HfO2/SiO2 on Si(001) (model 2), Si dangling bond (backed by three Si) (charge -1; 0.4 Å into the Si from the Si/SiO2 interface at the channel's upper face; nearest its centre are Si at 0.0 Å, Si at 2.3 Å and Si at 2.4 Å) in a stack | PBEsol on HSE06 geometries (remark: atoms' shifts narrowly missed their lab check; one small model of the interface) | defect-induced Si 2p core-level binding energy shift (initial-state approximation, mean of 2 atoms at 3.8 Å from the defect centre): -0.34 eV | initial-state O 1s XPS shift produced by the defect at a single atomic site 3.9 Å from its center: -0.23 eV | defect-induced Si 2p core-level binding energy shift (initial-state approximation, mean of 3 atoms at 4.0 Å from the defect centre): -0.29 eV | defect-induced Si 2p core-level binding energy shift (initial-state approximation, mean of 2 atoms at 4.1 Å from the defect centre): -0.29 eV | initial-state Si 2p XPS shift produced by the defect at a single atomic site 4.2 Å from its center: -0.32 eV | initial-state O 1s XPS shift produced by the defect at a single atomic site 4.2 Å from its center: -0.09 eV
(110)Si/SiO₂ structure, interstitial H (charge +1; 4.3 Å into the amorphous SiO2 from the interface; nearest its centre are H at 0.0 Å, O at 1.0 Å and O at 2.0 Å) in a stack | PBEsol on HSE06 geometries (remark: atoms' shifts narrowly missed their lab check; one small model of the interface) | initial-state Si 2p XPS shift produced by the defect at a single atomic site 2.8 Å from its center: 0.75 eV | initial-state O 1s XPS shift produced by the defect at a single atomic site 2.8 Å from its center: 1.04 eV | initial-state O 1s XPS shift produced by the defect at a single atomic site 3.0 Å from its center: 0.98 eV | initial-state Si 2p XPS shift produced by the defect at a single atomic site 3.2 Å from its center: 0.75 eV | initial-state O 1s BE shift due to the defect for the atom with the lower of 2 distinct values 3.3 Å from its center: 0.69 eV | defect-induced initial-state O 1s binding-energy shift for one atom 3.3 Å from the defect center (higher-valued of 2 site types at that distance): 0.94 eV
SiO₂ on the {0001} faces of 4H-SiC, interstitial H (charge 0; spin moment 1 μB; 0.6 Å into the amorphous SiO2 from the interface at the Si face (0001) of 4H-SiC; nearest its centre are H at 0.0 Å, Si at 1.5 Å and C at 2.6 Å) in a stack | PBEsol on HSE06 geometries (remark: atoms' shifts narrowly missed their lab check; one small model of the interface) | initial-state Si 2p XPS shift produced by the defect at a single atomic site 1.5 Å from its center: -0.43 eV | initial-state C 1s XPS shift produced by the defect at a single atomic site 2.6 Å from its center: -0.07 eV | initial-state C 1s BE shift due to the defect for the atom with the lower of 2 distinct values 2.7 Å from its center: -0.27 eV | defect-induced initial-state C 1s binding-energy shift for one atom 2.7 Å from the defect center (higher-valued of 2 site types at that distance): 0.68 eV | initial-state Si 2p XPS shift produced by the defect at a single atomic site 2.7 Å from its center: 0.00 eV | initial-state O 1s XPS shift produced by the defect at a single atomic site 2.7 Å from its center: -0.03 eV
SiO₂-capped Si₀.₇₅Ge₀.₂₅(110) pseudomorphically strained to silicon, interstitial O (charge 0; 0.3 Å into the Si0.75Ge0.25 from the interface; nearest its centre are O at 0.0 Å, Si at 1.6 Å and Si at 1.6 Å) in a stack | PBEsol on HSE06 geometries (remark: atoms' shifts narrowly missed their lab check; one small model of the interface) | initial-state Si 2p XPS shift produced by the defect at a single atomic site 4.0 Å from its center: 0.07 eV | initial-state Si 2p XPS shift produced by the defect at a single atomic site 4.1 Å from its center: -0.04 eV
SiO2 on Si3N4 (model 2), Si dangling bond (backed by three N) (charge 0; spin moment 1 μB; 2.4 Å into the amorphous Si3N4 from the interface; nearest its centre are Si at 0.0 Å, N at 1.8 Å and N at 1.8 Å) in a stack | PBEsol on HSE06 geometries (remark: atoms' shifts narrowly missed their lab check; one small model of the interface) | initial-state Si 2p XPS shift produced by the defect at a single atomic site 3.2 Å from its center: 0.00 eV | initial-state N 1s XPS shift produced by the defect at a single atomic site 3.3 Å from its center: 0.00 eV | initial-state N 1s XPS shift produced by the defect at a single atomic site 3.5 Å from its center: 0.02 eV | initial-state O 1s XPS shift produced by the defect at a single atomic site 3.5 Å from its center: 0.00 eV | initial-state N 1s XPS shift produced by the defect at a single atomic site 4.0 Å from its center: 0.01 eV